With DD-PBE0 on HSE06 geometries, we obtain for the N–Sc complex (N_{O}–Sc_{Hf}) in ordered Hf₀.₅Zr₀.₅O₂ in #7 (polar orthorhombic phase, Hf and Zr in alternate (001) planes, charge +3, spin 1/2, on the O site with 2 Hf and 1 Zr at a mean 2.11 Å, about C1 symmetry, nucleus: Zr with 7 O at 2.09 to 2.31 Å, 3.06 Å from the atom with the most spin) (remark: the isotropic part is numerically unsure by about 3 MHz; the isotropic part lacks core polarization) an isotropic component of the ⁹¹Zr hyperfine tensor of -19.3 MHz. With hybrid DFT (HSE06), we obtain for the N–Y complex (N_{O}–Y_{Zr}) in baddeleyite (O₂Zr) (charge +3, spin 1/2, on the O site with 3 Zr at a mean 2.09 Å, about C1 symmetry, nucleus: Zr with 6 O at 2.07 to 2.20 Å and 1 N at 2.42 Å, 2.42 Å from the atom with the most spin) (remark: the isotropic part is numerically unsure by about 3 MHz; the isotropic part lacks core polarization) an isotropic component of the ⁹¹Zr hyperfine tensor of 6.99 MHz.